AuIn3Sc4 (P4/mmm, tetragonal) | r²SCAN | ħω_p (intraband, unscreened): 3.79 eV | smallest eigenvalue of the unscreened plasma frequency tensor: 3.63 eV | lowest plasmon frequency: 12.59 eV | total solar absorptance of an opaque surface: 46 % | daylight transmittance of a 10 nm film: 27 % | width of the energy range where the principal components of Re ε differ in sign: 0.00 eV